Q: What does LAK on r2SCAN geometries give for an O atom (bonded to 1 In and 2 Ga; 3.92 Å from the defect) at interstitial H (charge -1; as a hydroxyl; nearest metals Ga at 2.3 Å, Ga at 2.5 Å, In at 2.6 Å, Ga at 2.6 Å and In at 2.9 Å) in amorphous ternary oxide containing indium and gallium in a mole ratio of 1 to 1 (remark: such values missed their lab check; a learned potential made the glass; metals trap two of the electrons, and in HSE06 such forms are almost never as stable as charge +1; includes a lasting rearrangement of the glass)?
A: The C_Q(¹⁷O) is 2.78 MHz.

Q: What does r2SCAN on HSE06 geometries give for a substitutional Na atom in C (carbon) (space group #227) (charge -2, spin 1/2, about C3v symmetry, nucleus: Na with 12 C at 1.86 to 2.57 Å, part of the defect, 1.86 Å from the atom with the most spin) (remark: the isotropic part lacks core polarization)?
A: The ²³Na Fermi contact term is -10.3 MHz and the anisotropic ²³Na hyperfine constant b (A∥ = a + 2b) is 37.4 MHz.

Q: What does r²SCAN give for an O atom (bonded to 3 In and 1 Zn; 2.62 Å from the defect) at an O vacancy holding two H (charge +2; as one H on metal and a hydroxyl; the missing O was bonded to 4 In; nearest metals In at 1.9 Å, In at 2.0 Å, In at 2.4 Å, In at 2.6 Å and In at 3.3 Å) in amorphous ternary oxide containing indium and zinc in a mole ratio of 2 to 1 (remark: not checked against measurements; a learned potential made the glass; includes a lasting rearrangement of the glass; without the cell's charged background, about 0.2 eV higher per unit of positive charge; with the core hole its sign may differ)?
A: The initial-state chemical shift of the O 1s binding energy from its mean in the defect-free film is -0.53 eV and the O 1s binding energy shift in the initial-state approximation, relative to the same atom without the defect is 0.09 eV.

Q: What does transition-state theory on r2SCAN+rVV10 give for a single copper adatom at the B-type step edge, with its triangular microfacet, on magnesium (0001) (remark: this method missed its lab check on barriers; the adatom is metastable, as it's lower once it enters or rearranges the surface)?
A: The step-edge diffusion hop rate per path along the lower side of the step at 25 °C is 1.1e+08 s⁻¹, the step-edge diffusion hop rate per path along the lower side of the step at 100 °C is 7.9e+08 s⁻¹, the step-edge diffusion hop rate per path along the lower side of the step at 250 °C is 7.7e+09 s⁻¹ and the step-edge diffusion hop rate per path along the lower side of the step at 400 °C is 2.7e+10 s⁻¹.

Q: What does r2SCAN with a full core hole give for an O atom (neighbours Ga at 1.88 Å (which has 4 O), Ga at 1.88 Å (4 O), Zn at 1.95 Å (4 O)) in amorphous ternary oxide containing gallium and zinc in a mole ratio of 1 to 2 (sample 5, generated by quenching, no defect introduced, smeared by 1 eV, energy axis anchored to the peak position measured for ZnO) (remark: such values missed their lab check; a learned potential made the glass)?
A: The E_onset (O K-edge, σ = 0.25 Mb) is 532.56 eV, the center of gravity of the O K-edge absorption from 528 to 548 eV is 538.79 eV, the energy position of peak 1 of 4 in the O K-edge X-ray absorption near-edge structure is 534.7 eV, the absorption peak position E_peak at the O K edge (peak 2 of 4) is 537.4 eV, the O K-edge photoabsorption peak location (no. 3 of 4) is 538.8 eV and the 4th peak energy in O K-XANES (of 4 peaks) is 542.3 eV.

Task: estimate the rev-vdW-DF2 result for O2 on the bare ZrN(100) surface (molecular adsorbate, areal density 0.73 nm⁻²).
Answer: shortest bond from adsorbate O to surface Zr 2.06 Å

Q: What does r²SCAN give for europium-doped Hf0.5Zr0.5O2, antipolar orthorhombic phase (Pbca), 18.8% of cation sites doped, 4.69% of oxygen sites vacant as compensation (zero pressure, one Hf13Zr13Eu6O61 SQS) (remark: not checked against measurements; the polar phase is strongly distorted; a more distorted form of the stress-free polar phase is lower; the antipolar phase is strongly distorted; a more distorted form of the stress-free antipolar phase is lower)?
A: The total energy relative to the ferroelectric orthorhombic phase (Pca21) is -15.5 meV per formula unit.

Task: estimate the HISS result for C on O's site with added H near the interface of amorphous Al2O3 on amorphous InGa3Zn2O8 (1.0 Å into the amorphous InGa3Zn2O8 from interface 1) (remark: one site in one model; a metastable level in HSE06; the glass itself may hold the carrier; the passivant doesn't stay bonded at the defect; includes a wider rearrangement of the stack; the same calculation in HSE06 missed its lab check).
Answer: +1/0 trap level above the valence band edge of amorphous InGa3Zn2O8 3.45 eV